First-principles data

According to DD-PBE0 on HSE06 geometries, a nearest-neighbor Si_As–Si_As pair in gallium monoarsenide (charge -1, spin 1/2, about C2v symmetry, nucleus: As with 4 Ga at 2.45 to 2.49 Å, 4.01 Å from the atom with the most spin, mean of 2 alike) (remark: probably depends on the cell's size) has a quadrupole coupling eQVzz/h of ⁷⁵As of 13.5 MHz and a net spin on the atom (in its Voronoi cell) of 0.043 electrons.